Calculated properties

PET-MAD-S 1.6 (machine-learned potential) gives In3Al2As5 in R-3m a formation energy per atom of -0.19 eV per atom. optPBE-vdW predicts that Ta2WAl in #123 has a formation energy per atom of -0.11 eV per atom. TPSS gives MgTa4InC2 in #187 (remark: doubtful: it includes the strain energy of another functional's geometry) a formation energy per atom of -0.40 eV per atom. optPBE-vdW predicts that Zr2Rh2GaAl in #187 has a formation energy per atom of -0.77 eV per atom.